Computed values

[transition-state theory on optB88-vdW//r²SCAN+rVV10 (no better than guessing on published processes)] clean Mo(110) vs. amorphous SiO2 with 4.1 OH/nm², initial uptake of tricarbonyl(trimethylenemethane)ruthenium after the inhibitor (dimethylamino)trimethylsilane (100 Pa; a layer with a one-molecule gap in each cell wherever it stays), precursor pressure at the surface 10 Pa (remark: r2SCAN+rVV10 missed its lab check on sticking probabilities; first steps on ideal surfaces, not a film's selectivity; one patch of a glass that a learned potential made; the limits are for a further step that takes 1 s or no time; the reference surface relaxed to a lower form; the slab has a lower form; this approach missed its lab check on selectivity; uptake on Mo(110) may be too high; uptake on SiO2 is rough): lower limit of log10 of the uptake rate on Mo(110) over that on SiO2 (250 °C) = 13.7, upper limit of log10 of the uptake rate on Mo(110) over that on SiO2 (250 °C) = 15.8